Compound	Space group	System	Theory	Remark	Result
VNbCaO₆	Cm, monoclinic	under +4.5% shear between [010] and [100]	r²SCAN+rVV10	-	median of the optical transition energies 6.655 eV
GaPbInF₆	P312, trigonal	-	SCAN+rVV10	-	median of the optical transition energies 7.318 eV
PbZrS3	Pm-3m	-	TPSS	-	median of the optical transition energies 2.757 eV
magnesium telluride	P6₃/mmc, hexagonal	at 4 GPa	vdW-DF2	-	median of the optical transition energies 4.745 eV
GeCO₄	I4̄, tetragonal	-	DFT (r2SCAN)	-	median of the optical transition energies 12.06 eV
MgZnGeO4	Cm	on the lattice of MgZnHfO4	DFT (PBEsol)	doubtful: a control may not isolate what it is meant to, or may not be quite as described	median of the optical transition energies 7.479 eV
tellurium trioxide	P6₃22, hexagonal	-	SCAN	-	median of the optical transition energies 7.971 eV
SnZnY₂O₆	C2/m, monoclinic	at 7.5 GPa	DFT (PBEsol)	-	median of the optical transition energies 8.355 eV
InGeP	P3m1	on the lattice of AlGeP	OFR2	-	median of the optical transition energies 4.212 eV
cesium hexafluoroiodate(V)	R3̄m, rhombohedral	-	DFT (PBEsol)	doubtful: two programs disagree under PBEsol	median of the optical transition energies 7.631 eV
ZnBi2O6	Pnnm	on the lattice of NiBi2O6	DFT (PBEsol)	-	median of the optical transition energies 1.513 eV
BiAlO₃	C2/m, monoclinic	-1% biaxial strain parallel to (001)	HSE06+BSE	-	median of the optical transition energies 6.415 eV
potassium cyanide	Cc, monoclinic	at 1.5 GPa	DFT (PBEsol)	-	median of the optical transition energies 9.965 eV
GaAlSe2	P-6m2	-3% biaxial strain in the (0001) plane	HSE06+BSE	-	median of the optical transition energies 5.191 eV
ordered Si₀.₅Ge₀.₅	P4̄m2, tetragonal	+0.5% biaxial strain parallel to (100)	r²SCAN-L	-	median of the optical transition energies 3.739 eV; strain energy per atom 0.500 meV per atom; average of the two in-plane principal stresses (tension taken as positive) 1.022 GPa
magnesium acetylide	P4₂/mnm, tetragonal	+1.6% biaxial strain parallel to (001)	MGGAC	-	median of the optical transition energies 7.657 eV